First-principles data

| Compound | System | Functional | Remark | Result |
|---|---|---|---|---|
| reactant complex of the gas-phase ligand exchange Sc(MeCp)3 + AlCl3 → Sc(MeCp)2Cl + Al(MeCp)Cl2 | calculated as a singlet | ωB97X-D3(BJ) | - | entropy relative to the separated reactants at 298 K and 1 bar -172.5 J/(mol K); net Hirshfeld charge on the first reactant moiety 0.43 e |
| intermediate complex in the ligand exchange CuI + Al(C2H5)3 → Cu(C2H5) + Al(C2H5)2I in the gas phase | singlet, with both the reactant and the product bonds | ωB97X-D3(BJ) | - | entropy relative to the separated reactants at 298 K and 1 bar -166.7 J/(mol K); length of the extra copper-aluminum bond connecting the two reaction partners 2.36 Å; Cu–Al Mayer BO (additional inter-reactant bond) 0.26; net Hirshfeld charge on the first reactant moiety 0.16 e |
| association complex formed by MoO(CH3)3Cl and Al(CH3)3 in the gas phase before they exchange ligands to yield MoO(CH3)4 and Al(CH3)2Cl | calculated as a singlet | ωB97X-D3(BJ) | - | entropy relative to the separated reactants at 298 K and 1 bar -176.1 J/(mol K); length of the extra oxygen-aluminum bond connecting the two reaction partners 2.03 Å; O–Al Mayer BO (additional inter-reactant bond) 0.33; net Hirshfeld charge on the first reactant moiety 0.27 e |
| reactant complex of the gas-phase reaction Hf(CH3O)(MeCp)2(CH3) + Si(O)(OSiH3)2 → Hf(OSi(OCH3)(OSiH3)2)(MeCp)2(CH3) | singlet; second reactant: a molecular model of a silanone, which is an Si=O; surface modeled: silica | ωB97X-D3(BJ) | - | entropy relative to the separated reactants at 298 K and 1 bar -245.1 J/(mol K); length of the extra hafnium-oxygen bond connecting the two reaction partners 2.29 Å; Hf–O Mayer BO (additional inter-reactant bond) 0.27; net Hirshfeld charge on the first reactant moiety 0.34 e |
| reactant complex (RC) of the protolysis Mo(NH2)Cl3(g) + NH3(g) → Mo(NH2)2Cl2(g) + HCl(g) | 2S+1 = 3 | ωB97X-D3(BJ) | - | entropy relative to the separated reactants at 298 K and 1 bar -153.7 J/(mol K); net Hirshfeld charge on the first reactant moiety -0.25 e; integrated spin density on the atoms of reactant 1 1.96 |
| Ga(CH3)3···CH3CH(CH3)OH reactant complex on the gas-phase protonolysis pathway to Ga(CH3CH(CH3)O)(CH3)2 + CH4 | calculated as a singlet | ωB97X-D3(BJ) | - | entropy relative to the separated reactants at 298 K and 1 bar -166.9 J/(mol K); net Hirshfeld charge on the first reactant moiety -0.23 e |
| association complex formed by MoHCl3 and SiH4 in the gas phase before they exchange ligands to yield MoH2Cl2 and SiH3Cl | 2S+1 = 3 | ωB97X-D3(BJ) | - | entropy relative to the separated reactants at 298 K and 1 bar -114.9 J/(mol K); net Hirshfeld charge on the first reactant moiety -0.04 e; integrated spin density on the atoms of reactant 1 1.98 |
| reactant complex of the gas-phase ligand exchange Hf(N(CH3)2)4 + Al(CH3)3 → Hf(N(CH3)2)3(CH3) + Al(N(CH3)2)(CH3)2 | calculated as a singlet | ωB97X-D3(BJ) | - | entropy relative to the separated reactants at 298 K and 1 bar -237.2 J/(mol K); length of the extra hafnium-carbon bond connecting the two reaction partners 2.86 Å; Hf–C Mayer BO (additional inter-reactant bond) 0.16; net Hirshfeld charge on the first reactant moiety 0.06 e |
| association complex formed by WH2(O)F2 and SiH4 in the gas phase before they exchange ligands to yield WH3(O)F and SiH3F | calculated as a singlet | ωB97X-D3(BJ) | - | entropy relative to the separated reactants at 298 K and 1 bar -118.3 J/(mol K); net Hirshfeld charge on the first reactant moiety -0.06 e |
| product complex of the gas-phase protolysis RuCp2 + CH3SH → Ru(CH3S)Cp + CpH | calculated as a singlet | ωB97X-D3(BJ) | - | entropy relative to the separated reactants at 298 K and 1 bar -156.9 J/(mol K); net Hirshfeld charge on the first reactant moiety 0.21 e |
| reactant complex of the gas-phase protolysis MoCp2Cl2 + CH3OH → Mo(CH3O)CpCl2 + CpH | calculated as a singlet | ωB97X-D3(BJ) | - | entropy relative to the separated reactants at 298 K and 1 bar -154.4 J/(mol K); length of the extra chlorine-hydrogen bond connecting the two reaction partners 2.21 Å; Cl–H Mayer BO (additional inter-reactant bond) 0.13; net Hirshfeld charge on the first reactant moiety 0.06 e |
| reactant complex (RC) of the protolysis Rh(OH)2F4(g) + H2O(g) → Rh(OH)3F3(g) + HF(g) | multiplicity = 4 | ωB97X-D3(BJ) | - | entropy relative to the separated reactants at 298 K and 1 bar -146.1 J/(mol K); length of the additional O–O bond between the two reactants 2.12 Å; Mayer bond order (MBO) of the additional O···O interaction between the reactants 0.40; net Hirshfeld charge on the first reactant moiety -0.17 e; integrated spin density on the atoms of reactant 1 2.68 |
| the product complex of the gas-phase protolysis RhCl3 + HBr → RhBrCl2 + HCl | singlet | ωB97X-D3(BJ) | a ground state's spin is unsure | entropy relative to the separated reactants at 298 K and 1 bar -126.6 J/(mol K) |
| intermediate complex in the ligand exchange TaBr5 + TiCl4 → TaBr4Cl + TiBrCl3 in the gas phase | singlet, with both the reactant and the product bonds | ωB97X-D3(BJ) | - | entropy relative to the separated reactants at 298 K and 1 bar -177.2 J/(mol K); length of the extra bromine-titanium bond connecting the two reaction partners 2.68 Å; Br–Ti Mayer BO (additional inter-reactant bond) 0.52; net Hirshfeld charge on the first reactant moiety 0.16 e |
| intermediate of the gas-phase ligand exchange Ni(dmap)2 + AlH3 → NiH(dmap) + AlH2(dmap) | singlet, with both the old and the new bonds, off the path; dmap: 1-dimethylamino-2-propoxide | ωB97X-D3(BJ) | spin-contaminated | entropy relative to the separated reactants at 298 K and 1 bar -163.5 J/(mol K); length of the extra nickel-aluminum bond connecting the two reaction partners 2.77 Å; Ni–Al Mayer BO (additional inter-reactant bond) 0.23; net Hirshfeld charge on the first reactant moiety 0.15 e |
| an intermediate of the gas-phase ligand exchange TiCpCl3 + Al(CH3)3 → Ti(CH3)Cl3 + Al(CH3)2Cp | singlet, with both the old and the new bonds | ωB97X-D3(BJ) | - | entropy relative to the separated reactants at 298 K and 1 bar -203.8 J/(mol K); length of the extra titanium-aluminum bond connecting the two reaction partners 2.72 Å; Ti–Al Mayer BO (additional inter-reactant bond) 0.27; length of the extra titanium-carbon bond connecting the two reaction partners 2.47 Å; Ti–C Mayer BO (additional inter-reactant bond) 0.47; net Hirshfeld charge on the first reactant moiety -0.09 e |
| reactant complex of the gas-phase ligand exchange Cu(dmap)2 + AlCl3 → Cu(dmap)Cl + Al(dmap)Cl2 | doublet; dmap: 1-dimethylamino-2-propoxide | ωB97X-D3(BJ) | - | entropy relative to the separated reactants at 298 K and 1 bar -189.2 J/(mol K); net Hirshfeld charge on the first reactant moiety 0.35 e; integrated spin density on the atoms of reactant 1 1.00 |
| gas-phase HfF4 + In(CH3)3 ligand-exchange product complex before dissociation into Hf(CH3)F3 and In(CH3)2F | calculated as a singlet | ωB97X-D3(BJ) | - | entropy relative to the separated reactants at 298 K and 1 bar -150.2 J/(mol K); length of the extra fluorine-indium bond connecting the two reaction partners 2.20 Å; F–In Mayer BO (additional inter-reactant bond) 0.27; net Hirshfeld charge on the first reactant moiety -0.27 e |
| product complex of the gas-phase protolysis Ru(Me-amd)2(CO)2 + HCl → Ru(Me-amd)Cl(CO)2 + HMe-amd | singlet; HMe-amd: N,N'-dimethylacetamidine, Me-amd: N,N'-dimethylacetamidinate | ωB97X-D3(BJ) | - | entropy relative to the separated reactants at 298 K and 1 bar -158.7 J/(mol K); net Hirshfeld charge on the first reactant moiety 0.26 e |
| reactant complex of the gas-phase abstraction MoO2(acac)2 + CH3 → MoO2(CH3C(O)CHC(CH2)O)(acac) + CH4 | doublet; acac: acetylacetonate | ωB97X-D3(BJ) | - | entropy relative to the separated reactants at 298 K and 1 bar -99.2 J/(mol K); net Hirshfeld charge on the first reactant moiety 0.00 e; integrated spin density on the atoms of reactant 1 0.03 |
| gas-phase reactant complex of Ti(CH3CH(CH3)O)4 + HCOOH -> Ti(CH3CH(CH3)O)3(HCOO) + CH3CH(CH3)OH (protolysis) | calculated as a singlet | ωB97X-D3(BJ) | - | entropy relative to the separated reactants at 298 K and 1 bar -178.3 J/(mol K); net Hirshfeld charge on the first reactant moiety -0.03 e |
| NbI5···(CH3)2NNH2 reactant complex on the gas-phase protonolysis pathway to Nb(CH3N(CH3)NH)I4 + HI | calculated as a singlet | ωB97X-D3(BJ) | - | entropy relative to the separated reactants at 298 K and 1 bar -191.2 J/(mol K); net Hirshfeld charge on the first reactant moiety -0.41 e |
| association complex formed by Ta(C2H5)F4 and Zn(C2H5)2 in the gas phase before they exchange ligands to yield Ta(C2H5)2F3 and Zn(C2H5)F | calculated as a singlet | ωB97X-D3(BJ) | - | entropy relative to the separated reactants at 298 K and 1 bar -181.0 J/(mol K); net Hirshfeld charge on the first reactant moiety -0.10 e |
| reactant complex of the gas-phase abstraction SiH(N(CH3)2)3 + Cl → SiH(N(CH2)(CH3))(N(CH3)2)2 + HCl | spin doublet | ωB97X-D3(BJ) | - | entropy relative to the separated reactants at 298 K and 1 bar -118.1 J/(mol K); length of the extra silicon-chlorine bond connecting the two reaction partners 3.06 Å; Si–Cl Mayer BO (additional inter-reactant bond) 0.13; length of the extra nitrogen-chlorine bond connecting the two reaction partners 2.41 Å; N–Cl Mayer BO (additional inter-reactant bond) 0.42; net Hirshfeld charge on the first reactant moiety 0.27 e |